Task: estimate the r2SCAN+rVV10 result for monoclinic CH2ClF (HCFC-31) (P2_1).
Answer: elastic tensor component C11 21.1 GPa, elastic tensor component C12 3.8 GPa, elastic tensor component C13 8.9 GPa, elastic tensor component C22 14.9 GPa, elastic tensor component C23 6.6 GPa and elastic tensor component C33 14.0 GPa

Q: What does r2SCAN shifted to the HSE06 gap give for GdCu3(OH)6Cl3 (P-3m1)?
A: The photon energy hν at the 1 per micron onset of direct absorption is 4.03 eV, the calculated energy difference ΔE (absorption onset minus band gap) is 0.06 eV, the photon energy hν at the 10 per micron onset of direct absorption is 4.26 eV, the optical absorption coefficient for vertical transitions at a wavelength of 589 nm is 0.00 per μm and the ideal solar cell efficiency for a 0.5 μm thick absorber with direct absorption only is 0.0 %.

Task: estimate the r²SCAN result for monoclinic Na3Ca2TaO6 (C2/m).
Answer: Ta quadrupolar coupling magnitude 425 MHz and highest-frequency Ta NQR line 81.4 MHz

Task: estimate the r²SCAN result for tetragonal La2Ag4InGa3 (P-4m2).
Answer: In 5s orbital occupancy per atom 1.2, centroid of the occupied In 5s PDOS (E_F = 0) -5.67 eV, In 5p orbital occupancy per atom 2.2, centroid of the occupied In 5p PDOS (E_F = 0) -2.70 eV, Ga 4s orbital occupancy per atom 1.3 and centroid of the occupied Ga 4s PDOS (E_F = 0) -6.29 eV

Q: What does r2SCAN+rVV10 shifted to the HSE06 gap give for Cs2PdBr4Cl2 (I4/mmm)?
A: The zero-frequency electronic refractive index is 2.19, the ε_inf is 4.81, the refractive index at 589 nm is 2.73, the birefringence Δn at long wavelengths is 0.216, the refractive-index anisotropy at 589 nm is 0.650 and the photon energy hν at the 1 per micron onset of direct absorption is 2.15 eV.

Q: What does r²SCAN give for tetragonal NbRu2Zn (P4/mmm)?
A: The cell volume per atom is 14.4 Å³ per atom.

Task: estimate the r²SCAN result for Hf3Ti2Al4 (C2/m).
Answer: Re(ε) at 633 nm 4.5 and imaginary relative permittivity (2nk) at 633 nm 22

Task: estimate the r²SCAN result for tetragonal La3Si2 (P4/mbm).
Answer: average Bader charge of La 1.03 e and average Bader charge of Si -1.54 e